Simulation summary

compound, space group, theory, remark, formation energy from the elements [eV per atom]
orthorhombic Fe6MnPdB4, "Amm2, orthorhombic", HSE06, -, -0.10
cubic lead polonide, "F-43m, cubic", PET-MAD-S 1.6 (machine-learned potential), -, -0.10
orthorhombic BaAg2SiS4, "I222, orthorhombic", PET-MAD-S 1.6+D3(BJ) (machine-learned potential), -, -1.15
tetragonal LiIn3, "I4/mmm, tetragonal", r²SCAN, -, -0.19
monoclinic Sc4AsSbBi2, "P2/m, monoclinic", r2SCAN+SOC, doubtful: it includes the strain energy of another functional's geometry, -1.08
rhombohedral Ti2GeO, "R3m, rhombohedral", r2SCAN+rVV10, -, -1.50
monoclinic BiSbSTe2, "C2/m, monoclinic", rVV10, -, -0.23
monoclinic ZnCdSe2, "Cm, monoclinic", r²SCAN, -, -0.78
orthorhombic Mg4S2SeTe, "Amm2, orthorhombic", r²SCAN, -, -1.42
Ti6Al2O, Fm-3m, LDA, -, -0.97
monoclinic GeSi2, "C2/m, monoclinic", r²SCAN, -, 0.01
monoclinic Mn2W, "C2/m, monoclinic", r²SCAN, doubtful, 0.22